We ran RPBE on ScZn11Al (C2/m, No. 12) (remark: −0.52 eV on another face) and found that its RPBE adsorption energy difference ΔE_Cl − ΔE_OH is -0.296 eV.